Computed values

| formula | space group | system | method | result |
|---|---|---|---|---|
| BaF2 (111) surface | - | top Ba atom (originally bonded to 7 F) carrying 2 HCOO (the surface has 2 F fewer), simulation cell with a 1.48 nm² cross-section parallel to the surface | r2SCAN+rVV10 | Bader charge of the Ba atom 1.70 e; total Bader charge of the ligands -1.73 e; outward displacement of the Ba atom 0.07 Å; length of the Ba atom's shortest bond to the surface 2.58 Å; number of the Ba atom's remaining bonds to the surface 5 |
| Al3 As4 In1 | P-43m, no. 215 | Ba dopant on an Al site (Ba_Al), chemically ordered alloy | r2SCAN | Bader charge of the Ba atom (defect charge -1) 1.30 e |